Simulation summary

isolated neutral Mo–Cs diatomic system, lowest-energy state found, classical scattering from the repulsive branch, as a function of c.m. collision energy by scalar-relativistic LDA (remark: not checked against measurements) → diffusion cross section at 100 eV 5.59 Å², diffusion cross section at 300 eV 3.56 Å², diffusion cross section at 1000 eV 1.95 Å², diffusion cross section at 3000 eV 1.05 Å²
CH3N(CH3)CHCHN(CH3)CH3 adsorbed on Co(0001) by RPBE//rev-vdW-DF2 (remark: the same calculation in rev-vdW-DF2 missed its lab check) → Ead (negative = bound) 0.39 eV, formation energy taking CH₄(g), NH₃(g) and H₂(g) as reference states 8.44 eV
a-HfO₂ with a surface OH coverage of 6.7 per nm², reaction O-H* + Hf(MeCp)2Me2 → O-Hf(MeCp)Me2* + MeCpH (Hf(MeCp)2Me2 = dimethylbis(methylcyclopentadienyl)hafnium) at a full inhibitor layer of butanethiol (bound by BuSH + OH* → C4H9S* + H2O; 3.3 per nm²), less one molecule per cell,, simulation cell cross-section 1.19 nm² by ωB97M-V//r²SCAN+rVV10 (remark: not checked against measurements; one patch of a glass that a learned potential made) → reaction energy from the separated reactants to the adsorbed products -0.99 eV
substitutional Cl on the Al sublattice at the Σ9 (221)/[11̄0] STGB in CsCl-type RuAl, Γ = 1/0.80 atoms/nm² by PBEsol (remark: not checked against measurements) → Rice-Wang embrittlement energy per solute atom, signed negative for embrittlers and positive for cohesion enhancers, solute not redistributed after cleavage -2.45 eV
bare Rh(111), C atom (bonded to 3 H and N) of intact adsorbed MeNH2, coverage 1.01 per nm² by RPBE ΔSCF on r²SCAN+rVV10 geometries (remark: not checked against measurements) → core-level C 1s binding-energy shift (relative to C bonded to 3 H and N in gaseous MeNH2, after adding the adsorbate-free surface's work function) -0.90 eV
a-InGaZnO₄, O atom (bonded to 1 In and 2 Ga; 3.80 Å from the defect) at interstitial H (charge +1; as a hydroxyl; nearest metals In at 2.4 Å, Zn at 2.5 Å, Zn at 2.6 Å, In at 2.6 Å and Ga at 2.7 Å) by r2SCAN (remark: such values missed their lab check; a learned potential made the glass; the sign means little, as η is near 1) → nuclear quadrupole coupling constant C_Q of ¹⁷O -2.92 MHz, EFG tensor asymmetry 0.94
alpha-quartz SiO2 [P3221], N on O's site next to N on O's site, charge +1, spin 1/2, about C1 symmetry, nucleus: O with 2 Si at 1.60 to 1.62 Å, 2.74 Å from the atom with the most spin by DD-PBE0 on HSE06 geometries → ¹⁷O A_iso -4.39 MHz, anisotropic ¹⁷O hyperfine coupling constant b (A∥ = a + 2b) -3.48 MHz, CQ(¹⁷O) -5.53 MHz, net spin within the atom's Voronoi cell 0.017 electrons
otherwise hydrogen-covered silicon (001)-(2×1) surface, reaction SnCl4(g) → SnCl3* + Cl* (dissociative adsorption; SnCl3 goes to the Ge atom and Cl to the Si atom) at the two atoms of one dimer (bare Si and bare Ge), periodic surface cell, 2.36 nm² by r²SCAN+rVV10 (remark: this method missed its lab check on barriers; no saddle was found) → ΔE‡ (from the start of the path) 0.00 eV
W (110), bare, reaction C6H6N* + NH3 → aniline + NH2* at a full inhibitor layer of aniline (bound by aniline → C6H6N* + ½ H2; 2.0 per nm²), simulation cell cross-section 1.48 nm² by rev-vdW-DF2//r²SCAN+rVV10 (remark: r2SCAN+rVV10 missed its lab check on layers' densities and losses; a higher saddle may lie on the way; the reference surface relaxed to a lower form) → energy barrier with respect to the adsorbed state 0.61 eV, ETS relative to the separated reactants -0.08 eV
amorphous In-Ga oxide (In:Ga = 1:5), Ga atom (bonded to 4 O; 2.57 Å from the defect) at interstitial H (charge -1; as H on metal; nearest metals Ga at 1.6 Å, Ga at 2.6 Å, Ga at 3.1 Å, Ga at 3.2 Å and Ga at 3.3 Å) by r2SCAN (remark: not checked against measurements; a learned potential made the glass; usually not the lowest form at this charge; without the cell's charged background, about 0.2 eV higher per unit of positive charge; with the core hole its sign may differ) → initial-state Ga 1s core-level binding energy shift relative to the Ga average in the defect-free film -0.20 eV, change in the atom's initial-state Ga 1s binding energy on introducing the defect -0.16 eV
non-crystalline Si₃N₄ with 4.3 surface NH₂ and 4.3 surface NH per square nanometer, reaction N-H* + SiMe3(NHSiMe3) → N-SiMe3* + SiMe3(NH2) (SiMe3(NHSiMe3) = hexamethyldisilazane), simulation cell cross-section 1.16 nm² by r²SCAN+rVV10 (remark: its edge-sharing tetrahedra may be unusually reactive; one patch of a glass that a learned potential made; the slab has a lower form) → d(Si–N) of the new bond in the product 1.73 angstrom
a single Mo adatom at a close-packed step, with Si in every second site of its edge, of Mo(110) by PBEsol (remark: the adatom is metastable, as it's lower once it enters or rearranges the surface; the added element's arrangement is assumed) → ΔE(terrace → step foot) -0.456 eV
the reaction AlH2F* → AlH2* + F* on Al/Co-terminated CoAl(110) by harmonic transition-state theory on rev-vdW-DF2 (remark: this method missed its lab check on barriers) → lg(k_fwd/s⁻¹) at 200 °C -2.5, lg(k_fwd/s⁻¹) at 300 °C 0.0, lg(k_fwd/s⁻¹) at 400 °C 1.8, log10 of the reverse rate constant in s⁻¹ at 300 °C, per site at unit coverages 12.3, log10 of the reactive uptake coefficient per gas-surface collision at T = 300 °C 0.0
subsurface sulfur occupying an interstitial position in Al-terminated theta-CuAl₂(001), areal sulfur concentration 1.4 nm⁻², lowest-energy configuration with the atom 2.15–5 Å below the surface by rev-vdW-DF2 → maximum host-atom displacement Δr_max 0.81 angstrom, elastic strain energy stored in the host lattice 1.73 eV
isolated neutral Sr–Tl diatomic system, lowest state found, E(AB) − E(A) − E(B) by scalar-relativistic r²SCAN (remark: not checked against measurements; lacks spin-orbit coupling, which matters here) → two-body interaction energy at 1.8 Å separation 13.66 eV, two-body interaction energy at 2 Å separation 6.684 eV, two-body interaction energy at 2.2 Å separation 3.024 eV, two-body interaction energy at 2.4 Å separation 1.101 eV, two-body interaction energy at 2.6 Å separation 0.138 eV, two-body interaction energy at 2.8 Å separation -0.277 eV
CF₄ on unpassivated, bare Cu(111), 1.14 intact molecules per nm² by rev-vdW-DF2 (remark: the same calculation in r2SCAN+rVV10 missed its lab check) → energy of adsorption, negative when adsorption is favorable -0.14 eV